Simulation summary

[DFT (r2SCAN)] amorphous mixed oxide of indium, gallium and zinc in the atomic proportions 2:2:1, O atom (bonded to 2 In and 2 Zn; 3.08 Å from the defect) at interstitial H (charge -1; as a hydroxyl; nearest metals Zn at 2.5 Å, In at 2.7 Å, In at 2.8 Å, Ga at 2.9 Å and Zn at 2.9 Å) (remark: such values missed their lab check; a learned potential made the glass; it may ionize in a larger cell; metals trap two of the electrons, and in HSE06 such forms are almost never as stable as charge +1; includes a lasting rearrangement of the glass; the sign means little, as η is near 1): quadrupole coupling C_Q of ¹⁷O = -2.55 MHz, field-gradient asymmetry η = 1
[LAK on r²SCAN geometries] amorphous Ga2O3, O atom (bonded to 3 Ga; 3.71 Å from the defect) at an O vacancy (charge 0; the missing O was bonded to 3 Ga; nearest metals Ga at 1.3 Å, Ga at 1.7 Å, Ga at 3.0 Å, Ga at 3.2 Å and Ga at 3.3 Å) (remark: such values missed their lab check; a learned potential made the glass; includes a lasting rearrangement of the glass): quadrupole coupling C_Q of ¹⁷O = 5.53 MHz
[HSE06 on r²SCAN geometries] InGaZnO₄ in a low-density amorphous state at 5.24 g/cm³, O atom (bonded to 2 In and 2 Zn; 3.39 Å from the defect) at interstitial H (charge +1; as a hydroxyl; nearest metals Ga at 2.5 Å, Ga at 2.6 Å, Zn at 2.6 Å, In at 2.7 Å and Ga at 2.9 Å) (remark: such values missed their lab check; a learned potential made the glass): quadrupole coupling C_Q of ¹⁷O = -1.54 MHz
[DFT (r2SCAN)] amorphous ternary oxide containing indium and zinc in a mole ratio of 1 to 3, O atom (bonded to 2 In and 2 Zn; 3.14 Å from the defect) at interstitial H (charge -1; as H on metal; nearest metals Zn at 1.6 Å, Zn at 1.9 Å, In at 2.7 Å, Zn at 2.9 Å and Zn at 2.9 Å) (remark: such values missed their lab check; a learned potential made the glass; usually not the lowest form at this charge; includes a lasting rearrangement of the glass): quadrupole coupling C_Q of ¹⁷O = 4.27 MHz, field-gradient asymmetry η = 0.89
[HSE06 on r²SCAN geometries] amorphous mixed oxide of indium, gallium and zinc in the atomic proportions 5:1:3, O atom (bonded to 4 In; 3.64 Å from the defect) at an O vacancy holding one H (charge +1; as H on metal; the missing O was bonded to 2 In and 2 Zn; nearest metals Zn at 1.7 Å, In at 2.5 Å, In at 2.7 Å, Zn at 2.8 Å and Ga at 3.1 Å) (remark: such values missed their lab check; a learned potential made the glass; includes a lasting rearrangement of the glass; the sign means little, as η is near 1): quadrupole coupling C_Q of ¹⁷O = 1.25 MHz
[DFT (r2SCAN)] amorphous mixed oxide of indium, gallium and zinc in the atomic proportions 2:1:1, O atom (neighbours Zn at 1.95 Å (which has 4 O), Zn at 2.01 Å (4 O), In at 2.04 Å (4 O), Zn at 2.34 Å (5 O); 3.06 Å from the defect) at an O vacancy (charge 0; the missing O was bonded to 3 In and 1 Zn; nearest metals Zn at 1.7 Å, In at 2.1 Å, In at 2.1 Å, In at 2.6 Å and In at 3.5 Å) (remark: such values missed their lab check; a learned potential made the glass): quadrupole coupling C_Q of ¹⁷O = -2.34 MHz, field-gradient asymmetry η = 0.49
[HSE06 on r²SCAN geometries] amorphous mixed oxide of indium, gallium and zinc in the atomic proportions 3:1:1, O atom (bonded to 3 In and 1 Ga; 3.69 Å from the defect) at an O vacancy (charge +2; the missing O was bonded to 3 In; nearest metals In at 2.6 Å, In at 2.6 Å, In at 2.7 Å, In at 3.1 Å and In at 3.5 Å) (remark: such values missed their lab check; a learned potential made the glass): quadrupole coupling C_Q of ¹⁷O = 3.19 MHz
[HSE06 on r²SCAN geometries] amorphous mixed oxide of indium, gallium and zinc in the atomic proportions 10:1:1, O atom (bonded to 4 In; 3.00 Å from the defect) at interstitial H (charge -1; as a hydroxyl; nearest metals In at 2.4 Å, In at 2.5 Å, In at 2.6 Å, In at 2.9 Å and In at 3.1 Å) (remark: such values missed their lab check; a learned potential made the glass; it may ionize in a larger cell; metals trap two of the electrons, and in HSE06 such forms are almost never as stable as charge +1): quadrupole coupling C_Q of ¹⁷O = 2.76 MHz
[LAK on r²SCAN geometries] amorphous ternary oxide containing indium and gallium in a mole ratio of 3 to 1, O atom (bonded to 2 In and 1 Ga; 2.80 Å from the defect) at interstitial H (charge -1; as H on metal; nearest metals In at 1.8 Å, In at 1.9 Å, Ga at 3.1 Å, In at 3.2 Å and In at 3.4 Å) (remark: such values missed their lab check; a learned potential made the glass; usually not the lowest form at this charge; includes a lasting rearrangement of the glass; the sign means little, as η is near 1): quadrupole coupling C_Q of ¹⁷O = -4.18 MHz
[DFT (r2SCAN)] amorphous In-Ga-Zn oxide (In:Ga:Zn = 1:1:4), O atom (bonded to 1 Ga and 3 Zn; 2.89 Å from the defect) at interstitial H (charge -1; as a hydroxyl; nearest metals Zn at 2.4 Å, Zn at 2.6 Å, Zn at 2.6 Å, Ga at 2.7 Å and In at 2.7 Å) (remark: such values missed their lab check; a learned potential made the glass; the structure isn't a minimum in HSE06; it may ionize in a larger cell; metals trap two of the electrons, and in HSE06 such forms are almost never as stable as charge +1): quadrupole coupling C_Q of ¹⁷O = 2.48 MHz, field-gradient asymmetry η = 0.22
[LAK on r²SCAN geometries] amorphous In-Ga-Zn oxide (In:Ga:Zn = 1:1:2), O atom (bonded to 1 In, 1 Ga and 2 Zn at 1.89 to 2.32 Å), defect-free, quenched sample 4 (remark: such values missed their lab check; a learned potential made the glass): quadrupole coupling C_Q of ¹⁷O = 2.66 MHz
[HSE06 on r²SCAN geometries] amorphous mixed oxide of indium, gallium and zinc in the atomic proportions 4:2:3, O atom (bonded to 2 In and 2 Ga; 3.43 Å from the defect) at an O vacancy holding one H (charge +1; as H on metal; the missing O was bonded to 3 In; nearest metals In at 2.1 Å, In at 2.2 Å, In at 2.4 Å, In at 3.1 Å and In at 3.2 Å) (remark: such values missed their lab check; a learned potential made the glass; the sign means little, as η is near 1): quadrupole coupling C_Q of ¹⁷O = -2.21 MHz